Simulation summary

Calculations on the reaction hfac* → CF3C(O)CC(CF3)O* + H* on Al/Cu-terminated θ-CuAl2(101) (hfac: hexafluoroacetylacetonate) with rev-vdW-DF2 (remark: this method missed its lab check; the surface itself rearranges) yield an activation barrier relative to the adsorbed reactant of 1.56 eV.